Calculated properties

## alpha-Al2O3 (R-3c), Y on Al's site next to Zr on Al's site, in its lowest form at each charge
hybrid DFT (HSE06) results
remark: the supercell may bias an open shell's anisotropy; not checked against measurements
minimum principal component of the elastic dipole tensor for q = 0 (positive = expansive): 30.1 eV
middle principal value of the elastic dipole tensor Pij at q = 0 (positive = expands the crystal): 47.4 eV
largest principal value of the elastic dipole tensor in charge state 0 (positive for lattice expansion): 47.4 eV

## zinc-blende BN, Be_B-V_N complex, global-minimum configuration found for each charge state
DFT (r2SCAN) results
remark: not checked against measurements
lowest eigenvalue of the elastic dipole tensor in charge state +1, with the Fermi level at the VBM (positive for lattice expansion): 2.8 eV
intermediate principal value of the elastic dipole tensor (positive = expansive) for charge state +1, Fermi level at the VBM: 11.2 eV
maximum principal elastic dipole, charge +1, EF − E_VBM = 0 (positive for expansion): 11.2 eV